Crystal & Case & Functional & Remark & Result \\
\hline
sinoite (disilicon dinitride oxide) & substitutional aluminum impurity at the silicon site (Al_Si), M_tot = 1 μ_B at q = 0, M_tot = 0 μ_B at q = -1 & HSE06 & - & mass-weighted lattice relaxation ΔQ between the 0 and -1 charge states 1.31 amu^½ Å; maximum atomic displacement between charge states 0 and -1 0.13 Å \\
amorphous HfO2 with 6.7 OH per nm² & tetrakis(ethylmethylamido)hafnium adsorbed, 1.19 nm² cell & r²SCAN+rVV10 & a lower, reacted state exists; crowded by its periodic images; includes a rearrangement of the surface; one patch of a glass that a learned potential made & Δμz of the cell on adsorption, with z along the outward normal and positive meaning positive end outward 0.15 e Å; adsorption-energy ZPE correction 0.15 eV \\
gas-phase reaction AgEt → Ag + Et & - & a collision-limit estimate on ωB97M(2)//PBE0-D3(BJ) & not checked against measurements & log10 of the upper limit to the high-pressure-limit rate constant (s⁻¹) at 200 °C -1.1; log10 of the upper limit to the high-pressure-limit rate constant (s⁻¹) at 300 °C 2.0; log10 of the upper limit to the high-pressure-limit rate constant (s⁻¹) at 400 °C 4.1 \\
the gas-phase dissociative electron attachment e⁻ + GeH3(OH) → GeH3⁻ + OH & - & ωB97M-V//ωB97X-D3(BJ) & not checked against measurements & thermodynamic threshold energy at 0 K 2.56 eV \\